bare Pt(111) versus amorphous HfO2 with 6.7 OH per nm², initial uptake of tetrakis(dimethylamido)hafnium after the inhibitor bis(dimethylamino)dimethylsilane (100 Pa; a layer with a one-molecule gap in each cell wherever it stays), precursor at 10 Pa; transition-state theory on rev-vdW-DF2//r²SCAN+rVV10 (no better than guessing on published processes) (remark: this method missed its lab check on sticking probabilities; first steps on ideal surfaces, not a film's selectivity; one patch of a glass that a learned potential made; this approach missed its lab check on selectivity; uptake on HfO2 may be too high; uptake on Pt(111) may be too high); log10 of the uptake rate on Pt(111) over that on HfO2 (150 °C) 0.0; log10 of the uptake rate on Pt(111) over that on HfO2 (250 °C) 0.0; log10 of the uptake rate on Pt(111) over that on HfO2 (350 °C) 0.3